Calculated properties

Within r2SCAN, V_O in amorphous In-Si-O (In:Si = 5:1 at. ratio) (EF − E_CBM = 0, Δμ = 0 with respect to ½O2) (remark: a learned potential made the glass; not checked against measurements; some of its traps are shallow in r2SCAN, and may ionise in a larger cell) is found to have a standard deviation over sites of the formation energy (charge 0) of 0.67 eV.
A C atom (bonded to H, N and C; one of 2 alike) of intact adsorbed pyridine on F/Si(111) (1 ML, one F on each top Si) (surface concentration Γ = 0.87 nm⁻²) was studied in HSE06 ΔSCF on r2SCAN+rVV10 geometries (remark: not checked against measurements; an idealized termination; less sure, as electrons probably drifted into a level that the hole pulls down), where its core-level C 1s binding-energy shift (relative to C bonded to H, N and C in gaseous pyridine) equals 1.25 eV.